Computed values

[GGA-PBEsol] monoclinic Na2CO3, +1% uniaxial strain parallel to [001]: maximum first-shell C–neighbour separation r_max = 1.297 Å, ⟨ε⊥⟩ = -0.184 %
[GGA-PBEsol] Si6C5Ge (No. 8), -1.6% uniaxial strain parallel to [001]: maximum first-shell C–neighbour separation r_max = 1.984 Å, ⟨ε⊥⟩ = 0.360 %
[GGA-PBEsol] Ti3CN2 (No. 12), biaxial ε∥ = -2%, (001) plane: maximum first-shell C–neighbour separation r_max = 2.108 Å, strain along the (001) plane normal = 1.248 %
[GGA-PBEsol] YRe2SiC (No. 63): maximum first-shell C–neighbour separation r_max = 1.931 Å
[GGA-PBE] Sn2Si2Ge3C (Cm), +3% biaxial strain in the (100) plane: maximum first-shell C–neighbour separation r_max = 2.311 Å, strain along the (100) plane normal = -1.157 %
[GGA-PBEsol] Si6Ge3CSn2 (P1), +3% biaxial strain in the (010) plane: maximum first-shell C–neighbour separation r_max = 2.099 Å, strain along the (010) plane normal = -2.079 %
[r²SCAN] Ti3Nb2C2N3 (Imm2), -0.75% biaxial strain in the (001) plane: maximum first-shell C–neighbour separation r_max = 2.181 Å, strain along the (001) plane normal = 0.542 %
[GGA-PBEsol] Ge7C (C2/m), +0.75% biaxial strain in the (001) plane: maximum first-shell C–neighbour separation r_max = 2.101 Å, strain along the (001) plane normal = -0.455 %
[GGA-PBEsol] HfZr2Nb2C2N3 (No. 44): maximum first-shell C–neighbour separation r_max = 2.309 Å
[DFT-LDA] orthorhombic Mo2C, biaxial ε∥ = -1%, (001) plane: maximum first-shell C–neighbour separation r_max = 2.090 Å, strain along the (001) plane normal = 0.817 %
[GGA-PBEsol] Hf3Zr3SiC2N3 (No. 8), biaxial ε∥ = -0.8%, (001) plane: maximum first-shell C–neighbour separation r_max = 2.370 Å, strain along the (001) plane normal = 0.599 %
[rev-vdW-DF2] Si5C7 (No. 38), under an applied pressure of 1.5 GPa: maximum first-shell C–neighbour separation r_max = 1.759 Å, volumetric strain = -4.912 %
[GGA-PBEsol] SnSi3C2Ge2 (No. 25), biaxial ε∥ = -1.2%, (100) plane: maximum first-shell C–neighbour separation r_max = 2.032 Å, strain along the (100) plane normal = 0.886 %
[GGA-PBEsol] SrYCo4C4 (No. 22): maximum first-shell C–neighbour separation r_max = 1.974 Å
[r²SCAN] Zr2CSi (No. 59), under an applied pressure of 1.5 GPa: maximum first-shell C–neighbour separation r_max = 2.578 Å, volumetric strain = -0.983 %
[r²SCAN] Ge3C (No. 10), biaxial ε∥ = +1.2%, (001) plane: maximum first-shell C–neighbour separation r_max = 1.508 Å, strain along the (001) plane normal = -0.789 %
[GGA-PBE] NbW3C4 (Imm2), -1.5% biaxial strain in the (100) plane: maximum first-shell C–neighbour separation r_max = 2.244 Å, strain along the (100) plane normal = 1.058 %
[DFT-LDA] Si5C3Ge2 (No. 44), under an applied pressure of 6 GPa: maximum first-shell C–neighbour separation r_max = 1.954 Å, volumetric strain = -4.224 %
[GGA-PBEsol] CSi7 (No. 8), biaxial ε∥ = +0.75%, (001) plane: maximum first-shell C–neighbour separation r_max = 2.093 Å, strain along the (001) plane normal = -0.542 %
[r²SCAN] SnSi5C6 (No. 5), biaxial ε∥ = +0.8%, (100) plane: maximum first-shell C–neighbour separation r_max = 2.135 Å, strain along the (100) plane normal = -0.223 %
[GGA-PBE] BC2N (No. 17): maximum first-shell C–neighbour separation r_max = 1.578 Å
[GGA-PBEsol] Ta2WC3 (No. 12), biaxial ε∥ = +0.5%, (001) plane: maximum first-shell C–neighbour separation r_max = 2.235 Å, strain along the (001) plane normal = -0.375 %
[r2SCAN+rVV10] GeSi3C4 (Pmm2), -2% biaxial strain in the (001) plane: maximum first-shell C–neighbour separation r_max = 1.672 Å, strain along the (001) plane normal = -0.038 %
[DFT-LDA] Ti4VCrC4 (No. 12), biaxial ε∥ = -1.2%, (001) plane: maximum first-shell C–neighbour separation r_max = 2.059 Å, strain along the (001) plane normal = 0.614 %
[GGA-PBEsol] Pb3C2Ge (No. 36): maximum first-shell C–neighbour separation r_max = 2.360 Å
[GGA-PBEsol] Ta2TiVC4 (No. 47), biaxial ε∥ = +1.6%, (010) plane: maximum first-shell C–neighbour separation r_max = 2.227 Å, strain along the (010) plane normal = -0.508 %
[r²SCAN] Ta7NbC2N2 (No. 6), biaxial ε∥ = -2.4%, (010) plane: maximum first-shell C–neighbour separation r_max = 2.181 Å, strain along the (010) plane normal = 1.833 %
[GGA-PBE] CoCuC2 (No. 38), under an applied pressure of 4.5 GPa (remark: doubtful: the run may have ended in a false, metastable or unconverged electronic or spin state): maximum first-shell C–neighbour separation r_max = 1.468 Å, volumetric strain = -4.624 %
[GGA-PBE] Ta2NbCN2 (No. 44), biaxial ε∥ = -1%, (001) plane: maximum first-shell C–neighbour separation r_max = 2.181 Å, strain along the (001) plane normal = 0.733 %
[rev-vdW-DF2] PbSiC2 (No. 25), under an applied pressure of 1.5 GPa: maximum first-shell C–neighbour separation r_max = 1.504 Å, volumetric strain = -2.753 %
[r²SCAN] WSiC2 (Cm), +0.5% uniaxial strain along [100]: maximum first-shell C–neighbour separation r_max = 2.174 Å, ⟨ε⊥⟩ = -0.141 %
[GGA-PBEsol] Hf3TiC4 (Pmmm), +2% biaxial strain in the (001) plane: maximum first-shell C–neighbour separation r_max = 2.318 Å, strain along the (001) plane normal = -0.976 %